{"compound": "free-standing (001) slab of tetragonal (P42/nmc) ZrO2 with 4 cation layers", "system": "indexed on a 3.6 × 3.6 × 5.2 Å cell, with 2 × (O replaced by 2 F) on each face per 26 Å² cell", "method": "r2SCAN+rVV10", "remark": "not checked against measurements; the film left that phase as it relaxed, and what it became depends on the search", "excess stress per face along the cell's 5.08 Å edge (positive if tensile) [N/m]": -0.78, "excess stress per face perpendicular to the cell's 5.08 Å edge (positive if tensile) [N/m]": -5.93, "magnitude of the shear excess stress per face along the cell's 5.08 Å edge [N/m]": 0.01}